DFT results

a-InGaO (In:Ga = 1:5), O atom (bonded to 1 In and 2 Ga at 1.82 to 2.39 Å), quenched sample no. 5, free of defects; LAK on r²SCAN geometries (remark: such values missed their lab check; a learned potential made the glass); oxygen-17 quadrupolar coupling C_Q 4.80 MHz